DFT results

Within r²SCAN+rVV10, tetragonal CuMg2AlSe4 [I-42m] is found to have a max. AOFM for longitudinal acoustic waves of 1.60 10⁻¹⁵ s³/kg, a Brillouin figure (n⁷p²/ρv)_max of 76.9 10⁻⁹ m² s/kg, a pressure derivative of the average refractive index (dn/dP) of 1.19 10⁻³ per GPa and a maximum stress-optic coefficient of 19.98 per TPa.

SrTa2Sb2O9 [I4/mmm] was studied in a calculation of effective masses (r²SCAN on HSE06's structure, without spin-orbit coupling), where its energy separation to the next band at the valence band maximum equals 0.06 eV.

Within r²SCAN+rVV10, from the optical spectrum, hexagonal Th5CoSb3 [P6_3/mcm] is found to have a free-carrier plasma frequency ω_p of 2.58 eV.

Within Eliashberg theory (on r²SCAN's linear response, with PBEsol's spin-orbit correction), orthorhombic Y2CuSn6 [Cmmm] is found to have an electronic heat capacity coefficient calculated with r2SCAN, after any correction for spin-orbit interaction of 7.14 mJ/(mol K²), a r2SCAN superconducting critical temperature from the anisotropic Eliashberg equations with any spin–orbit coupling (SOC) correction applied of 0.0 K, a r2SCAN e-ph coupling parameter λ (incl. SOC correction, if any) of 0.31, a superconducting critical temperature T_c (isotropic Migdal–Eliashberg, r2SCAN, with any spin–orbit coupling correction) of 0.0 K, a λ_ep⟨(ħω)²⟩ of 54.6 meV² and an α²F-weighted log-average phonon energy from r2SCAN, including any correction for SOC of 11.6 meV.

tetragonal MnPt(110) [P4/mmm] was studied in DFT-r2SCAN, where its work function Φ equals 4.48 eV.

ZrTi2Ge [Cmcm] was studied in DFT-PBEsol, where its shear modulus μ equals 78 GPa and its modulus of elasticity equals 194 GPa.

Within DFT-r2SCAN, Sc2SeS [R3m] is found to have a heat of formation of -1.98 eV/atom.

YNiIr2Si2 [Imma] was studied in r²SCAN, for the best-conducting or the mean polarisation (remark: above a zero of ε1 at 0.42 eV that is too damped to count), where its lowest plasmon energy (best-conducting or mean polarization) equals 19.64 eV.